First-principles data

CsTa9Te16 [P-3m1] by r²SCAN+rVV10 → mass density 7.97 g/cm3, energy relative to the most stable decomposition products 45 meV per atom, cohesive energy (E_coh) 4.90 eV/atom, D(EF) 0.26 per eV per atom
Ti2BeN [Cmcm] by DFT-PBEsol → mass density 4.37 g/cm3, energy relative to the most stable decomposition products 58 meV per atom, D(EF) 0.57 per eV per atom